Simulation summary

Within r2SCAN meta-GGA, Cs$_2$OsO$_2$Br$_4$ (No. 12) is found to have a mean electronic dielectric constant ε$_∞$ of 2.984 and a zero-frequency electronic refractive index (directional average) of 1.728.

Experiment gives NH4Cl (CsCl type, Pm-3m) an electronic permittivity of 2.62. Experiment gives NH4Cl (salammoniac, Pm-3m) a refractive index of 1.6426 (at 589 nm). Within r2SCAN meta-GGA, CsCl-type NH$_4$Cl (No. 215) is found to have a mean electronic dielectric constant ε$_∞$ of 2.720, a zero-frequency electronic refractive index (directional average) of 1.649 and an optical anisotropy Δn (n$_e$ − n$_o$) of 0.000.